## OH-terminated α-cristobalite SiO2(101) with 4.9 OH nm⁻² as single silanols, reaction O-Si(OH)(OEt)2* + H2O → O-Si(OH)2(OEt)* + EtOH (co-reactant's ligand exchange; following O-H* + Si(OEt)4 → O-Si(OEt)3* + EtOH and then O-Si(OEt)3* + H2O → O-Si(OH)(OEt)2* + EtOH; the grafted Si is bonded to one O of the surface), cell area 1.63 nm²
transition-state theory on RPBE//r2SCAN+rVV10 results
remark: r2SCAN+rVV10 missed its lab check on barriers; a higher saddle may lie on the way
log10 k for the surface reaction of the adsorbed reactant (k in s⁻¹, 300 °C): 0.9